{"compound": "LiGaGe", "space_group": "P63mc", "method": "r²SCAN+rVV10", "net spin moment [Bohr magnetons per atom]": 0.0}
{"compound": "Ti3AgN", "space_group": "Cmcm", "system": "neutral missing N atom (VN)", "method": "DFT (r2SCAN)", "vacancy-induced change in total magnetic moment [μ_B]": 0.00}
{"compound": "CdZn2Se2S", "space_group": "Cmc21", "method": "r²SCAN+rVV10", "G-modulus [GPa]": 24, "Young's modulus E [GPa]": 65}
{"compound": "CaCu5-type ThFe5", "system": "(0001)-oriented surface", "method": "DFT (r2SCAN)", "surface formation energy [J m⁻²]": 2.0}
{"compound": "Ta3Fe3AlSi5", "space_group": "Immm", "method": "DFT (r2SCAN)", "V/N [A^3/atom]": 13}
{"compound": "Tb6C3Se2", "space_group": "C2/m", "method": "DFT (r2SCAN)", "remark": "4f moments left out; the magnetic order is undecided", "net spin moment [Bohr magnetons per atom]": 0.1}
{"compound": "Ag2MgGeTe4", "space_group": "I-4", "system": "start: r²SCAN", "method": "GW (G0W0@r²SCAN)", "computed bandgap energy [eV]": 1.2}
{"compound": "CaRu2GeN", "space_group": "Cmcm", "method": "DFT (r2SCAN)", "net spin moment [Bohr magnetons per atom]": 0.0}
{"compound": "arsenic(II) sulfide (AsS)", "space_group": "Pbcn", "system": "interstitial Cl atom (Cl_i)", "method": "the study of a defect (r²SCAN+rVV10, against HSE06's band edges)", "defect formation energy at mid-gap under the most favorable growth conditions [eV]": 1.88, "ΔEf of the interstitial (EF at mid-gap, μ of the pure element) [eV]": 0.68}
{"compound": "MgVO3", "space_group": "Cmcm", "method": "DFT (r2SCAN)", "net spin moment [Bohr magnetons per atom]": 0.0}
{"compound": "rhombohedral elemental antimony", "space_group": "R-3m", "method": "r²SCAN+rVV10", "crystal density [g/cm^3]": 6.59, "cohesive energy [eV/atom]": 2.80, "DOS at the Fermi level [per eV per atom]": 0.074, "observed": "density 6.68 g/cm³ (α), cohesive energy 2.7 eV per atom (0 K)"}
{"compound": "Sb16Se21S3", "space_group": "P-1", "system": "substitutional Cu impurity at the Sb site (CuSb)", "method": "r²SCAN+rVV10, against HSE06's band edges", "deepest defect energy level (above the VBM or below the CBM, whichever is closer) [eV]": 0.70}
{"compound": "Ti2ZnSi4", "space_group": "Cmcm", "method": "DFT (r2SCAN)", "formation energy per atom [eV/atom]": -0.4}
{"compound": "HoPd2In7", "space_group": "I4/mmm", "system": "(1 1 6)-oriented surface", "method": "DFT (r2SCAN)", "remark": "on (116), S next to Ho, H to Ho and In", "energy barrier for H2S dissociation from the molecularly adsorbed state (r²SCAN) [eV]": 0.37, "r2SCAN TS energy for H2S dissociation relative to the gas-phase molecule and clean surface [eV]": -0.236}
{"compound": "SrAl2Ge2O8", "space_group": "P-3", "method": "hybrid DFT (HSE06)", "computed bandgap energy [eV]": 5.7}
{"compound": "Fe3Ni12Ge", "space_group": "P4/mmm", "system": "(0 0 1)-oriented surface", "method": "RPBE", "DFT-RPBE adsorption energy E_ads of H [eV]": -0.36, "RPBE-calculated adsorption energy E_ads for OH [eV]": -0.16, "relative adsorption energy Ead(H) − Ead(OH) at the RPBE level [eV]": -0.20}
{"compound": "TiRuGe", "space_group": "Ima2", "method": "DFT-PBEsol", "computed bandgap energy [eV]": 0.0}
{"compound": "Ba2CdSe3", "space_group": "Pnma", "method": "r²SCAN+rVV10", "crystal density [g/cm^3]": 5.55, "energy relative to competing phases [meV/atom]": -29, "cohesive energy [eV/atom]": 4.17}
{"compound": "Y4ZnI5", "space_group": "C2/m", "method": "r²SCAN+rVV10", "formation energy per atom [eV/atom]": -1.2}
{"compound": "YAg2Zn3", "space_group": "P6/mmm", "system": "(11-22)-oriented surface", "method": "DFT (r2SCAN)", "surface formation energy [J m⁻²]": 1.3}
{"compound": "HfRh3B", "space_group": "Pm-3m", "system": "(2 1 1)-oriented surface", "method": "DFT-PBEsol", "surface formation energy [J m⁻²]": 2.6}
{"compound": "NbW2O8", "space_group": "P21/m", "method": "r²SCAN+rVV10", "largest local moment [μ_B]": 0.19, "saturation magnetization [T]": 0.00, "absolute DOS spin polarization at EF [%]": 0.00, "energy advantage of parallel spin alignment over the best alternative arrangement [meV per magnetic atom]": -6}
{"compound": "Si4TeS", "space_group": "P2/c", "system": "no spin", "method": "r²SCAN+rVV10", "crystal density [g/cm^3]": 3.20, "cohesive energy [eV/atom]": 4.18, "DOS at the Fermi level [per eV per atom]": 0.05}
{"compound": "Er4Cu5P7", "space_group": "I-42m", "method": "hybrid DFT (HSE06)", "remark": "4f levels left out", "computed bandgap energy [eV]": 0.0}
{"compound": "Y2(CN2)3", "space_group": "C2/m", "system": "interstitial Mg", "method": "DFT (r2SCAN)", "remark": "may include the filling of a band", "Eb of one added Mg atom [eV]": -2.01, "intercalation voltage for one added Mg atom [V]": -1.01}
{"compound": "CsMo6Te7", "space_group": "R-3", "system": "(10-11)-oriented surface", "method": "RPBE", "surface formation energy [J m⁻²]": 0.1}
{"compound": "SrCaZn2", "space_group": "Pmc21", "method": "DFT (r2SCAN)", "V/N [A^3/atom]": 29}
{"compound": "Ca2BiO2(PO4)", "space_group": "Cmc21", "method": "DD-r²SCANH with spin-orbit coupling", "computed bandgap energy [eV]": 5.6}
{"compound": "Ba3Ag4Bi4", "space_group": "Immm", "system": "neutral Ba vacancy", "method": "DFT (r2SCAN)", "vacancy-induced change in total magnetic moment [μ_B]": 0.00}
{"compound": "Ag2HgGeTe2S2", "space_group": "C2", "method": "DD-RSH-CAM with spin-orbit coupling", "computed bandgap energy [eV]": 1.1}
{"compound": "HfZr2N2", "space_group": "P-3m1", "method": "r²SCAN+rVV10", "net spin moment [Bohr magnetons per atom]": 0.0}
{"compound": "AgIn3Sb2Te2", "space_group": "P-4m2", "system": "(1 0 0)-oriented surface", "method": "RPBE", "remark": "on the In2SbTe side of (100), C next to In, O to In and Sb", "Ea(CO2(g) dissociative adsorption, RPBE) [eV]": 2.139, "CO2 dissociation TS energy (RPBE) [eV]": 2.13}